First-principles data

Compound	System	Theory	Remark	E_ads (negative for stable adsorption) [eV]
α-cristobalite SiO2(101) (4.9 single silanols per nm²) with adsorbed H2O	0.61 intact molecules per nm²	CCSD(T)-corrected RPA+rSE//r²SCAN+rVV10	this method missed its lab check	-0.68